Calculated properties

CrIrCo₂ [Cmcm] was studied in PBEsol (remark: without LO-TO splitting), where its top zone-centre optical mode equals 292 cm⁻¹. Within PBEsol, Pt₂CuZn [I4/mmm] is found to have a θD from the mean sound velocity of 291.9 K. Cu₂ZnSnS₄ [C2] was studied in HSE06, where its lattice parameter a equals 7.711 Å, its lattice constant b equals 10.87 Å, its unit-cell parameter c equals 5.452 Å, its D_calc equals 4.516 g cm⁻³, its mean nearest-neighbour (NN) spacing equals 2.345 Å and its average bond length from Zn to its 4 closest atoms equals 2.352 Å. Experiment gives Cu2ZnSnS4 (tetragonal, I-4) a density of 4.49 g/cm³ (directly measured density). Within PBEsol, the (100) MoIr₂ surface [Pnma] (7.1 Å film) is found to have a work function Φ of 5.06 eV. Within r²SCAN+rVV10, Zn substituting for Al (next to 1 In and 3 Se) in InGa2AlSe4 [P3m1] (1 in 6) (remark: doubtful) is found to have a net spin magnetisation per cell of 0.125 Bohr magnetons and a maximum spin magnetic moment on a single atom of 0.014 Bohr magnetons. Within AM05, Cu3Zn [Pm-3m] is found to have an electronic density of states near the Fermi level (within about 0.2 eV) of 0.285 states/eV per atom and a mean carrier speed at the Fermi energy of 10.75 10⁵ m/s. Within r²SCAN+rVV10, a sheet of Tl2ZrBr6 [R-3] (3 layers) is found to have an ionization potential of 6.96 eV. The (110) surface of HfZrMoZn [F-43m] (9.3 Å film) was studied in HSE06 (remark: doubtful: it includes the strain energy of another functional's geometry), where its specific surface energy equals 1.99 J m⁻². Within BLYP, a neutral vacancy on the Sb sublattice (site 3 of 4) in a sheet of Sb₄STe₅ (20-atom cell) (remark: doubtful: the moment doesn't fit the electron count, so bands are partly filled on this k-mesh) is found to have a net spin magnetisation per cell of 1.192 Bohr magnetons and a maximum spin magnetic moment on a single atom of 0.322 Bohr magnetons. the (100) RhCo₂ surface [P4/nmm] (3.9 Å film) was studied in PBEsol, where its work function Φ equals 4.57 eV. CoO [P6₃mc] was studied in PBEsol+SOC (remark: not the ground state), where its maximum spin magnetic moment on a single atom equals 1.029 Bohr magnetons and its largest single-atom μ_orb (magnitude) equals 0.072 Bohr magnetons. In experiments on CoO (NaCl type, Fm-3m), the ordered moment is 3.8 μB (for Co, extrapolated to 0 K). BaThSb₂ [R3̄m] was studied in PBEsol (remark: without LO-TO splitting), where its top zone-centre optical mode equals 124 cm⁻¹.